Computed values

Q: What does MACE-MPA-0+D3(BJ) (machine-learned potential) give for CSiO4 (space group F-43m)?
A: The E_form is -1.84 eV per atom.

Task: estimate the DFT-PBE result for Cd4S2SeTe (space group R3m).
Answer: V/N 29.5 A^3/atom

Task: estimate the DFT-PBE result for In3Al2As2Sb3 (space group Imm2) (uniaxially strained by -3% along [001]).
Answer: unit-cell edge length a 4.482 Å, b-axis length 4.500 Å, c 30.49 Å, density 4.933 g/cm^3, nearest-neighbor distance averaged over all atoms 2.665 Å and minimum first-shell distance around In 2.688 Å

Q: What does PBE+D3(BJ) give for AgSbCl4 (space group C2/m) (biaxially strained by +2% in the (100) plane)?
A: The maximum first-shell Cl–neighbour separation r_max is 2.963 Å and the (100) out-of-plane strain is -2.062 %.

Task: estimate the DFT-PBEsol result for Al5InN6 (space group C2/m).
Answer: Al-site bond length averaged over the 6 nearest neighbours 2.062 Å

Q: What does DFT (LDA) give for Zn2SeTe (space group P3m1) (biaxially strained by +0.75% in the (11-20) plane)?
A: The calculated VBM–CBM gap is 0.36 eV.
In experiments on unstrained ZnSe0.5Te0.5 (alloy, F-43m), the band gap is 2.12 eV.

Task: estimate the DFT-PBEsol result for NbFeSb (space group F-43m).
Answer: incompressibility 184 GPa

Q: What does DFT (LDA) give for Co4Ni3Cu (space group Pmmm) (+1.5% uniaxial strain along [010])?
A: The magnetic moment is 1.04 μ_B/atom.